Simulation summary

one iridium atom adsorbed on the bare (001) face of β-phase Mo2N by rev-vdW-DF2 (remark: the adatom is metastable, as it's lower once it enters or rearranges the surface) => shortest distance to an Mo atom at the most stable adsorption site 2.61 Å, vertical distance above the outermost atom of the clean surface, at the minimum-energy site 1.39 Å, Bader partial charge at the energetically preferred site -0.74 e, magnitude of the adatom's Hirshfeld magnetic moment (spin only) at the lowest-energy site 0.00 μB
one adsorbed Ti atom on a (110)-oriented Mo substrate compressed by 3% along both in-plane directions by r2SCAN+rVV10 => distance to the closest Mo atom at the transition state for the easiest surface hop 2.48 Å, Δz from the clean surface's topmost atom, at the saddle point of the hop with the lowest activation energy 2.02 Å, atoms-in-molecules (AIM) charge at the saddle point of the minimum-barrier hop 0.80 e, magnitude of the adatom's Hirshfeld spin moment at the transition state of the lowest-barrier hop 1.20 μB